{"formula": "VSbF5", "sg": "C2/c", "xc": "r²SCAN+U", "band gap pressure coefficient [meV/GPa]": -4.5, "calculated band gap volume deformation potential [eV]": 0.15, "calculated V(∂E_g^dir/∂V) [eV]": 0.16, "volume dependence of the magnetic moment, ∂ln m/∂ln V": 0.04, "bulk modulus (K) [GPa]": 33.0}